First-principles data

1. Al3Mn in P4_2/mnm: PET-OMat-S (machine-learned potential) volume 16.2 Å³ per atom
2. CdCu2Se3SiTe in Cm, at p = 0.5 GPa: DFT-PBEsol calculated band gap 0.33 eV